Calculated properties

With r²SCAN, we obtain for the substitutional-interstitial Mg-O pair (Mg on the Cu site) in Cu (#225) (108-site supercell, pair separation 1.90 Å, 4 common host neighbors, O coordinated by 5 Cu) a relaxation volume difference ΔΩ_rel (pair minus sum of isolated defects) of -0.4 Å3, a largest displacement among the host lattice atoms of 0.20 Å, a q_Bader(Mg) of 1.56 e, a nearest Mg–Cu separation of 2.51 Å, a Mg off-site displacement of 0.15 Å and a q_Bader(O) of -1.25 e.